Simulation summary

| Crystal | Method | Computed band gap [eV] |
|---|---|---|
| CsGaS2-mC64 | HSE06 hybrid DFT | 3.76 |